Simulation summary

Calculations on monoclinic ZnWO4 (+2% biaxial strain in (010), no Poisson relaxation) with r2SCAN yield a conduction-band effective mass of 1.59 m_0.
With r2SCAN+D3(BJ)-ATM, we obtain for tetragonal C6H8FNSe2 [P41, tetragonal] (remark: doubtful) a conduction-band effective mass of 3.41 m_0.
With r2SCAN, we obtain for Mg2SnS4 [I-42m] a conduction-band effective mass of 0.40 m_0.
Calculations on monoclinic BiBr3 [P21/c, monoclinic] with r2SCAN+D3(BJ) yield a conduction-band effective mass of 0.67 m_0.